First-principles data

| compound | symmetry | theory | result |
|---|---|---|---|
| magnesium indium nitride MgIn₂N₂ | R3̄m | r²SCAN | modulus of rigidity (G) 63.1 GPa; elastic modulus 160 GPa; lateral contraction ratio ν 0.27; ρ 6.43 g/cm3; bulk modulus of elasticity 115 GPa; universal anisotropy index (5G_V/GR + KV/KR − 6) 0.57 |
| sodium tin molybdenum fluoride NaSnMoF₆ | P3̄1c | r²SCAN+U | abs(m_spin) on Mo (SOC) 1.76 μ_B; net spin moment with SOC 3.00 μB per formula unit |
| TaV2Ge6 | C222 | r²SCAN | magnetisation μ0M 0.074 T; spin polarisation P(EF) 12 % |
| barium magnesium germanide Ba₂Mg₃Ge₄ | C2/m | r²SCAN | Fermi-level density of states 0.29 per eV per atom |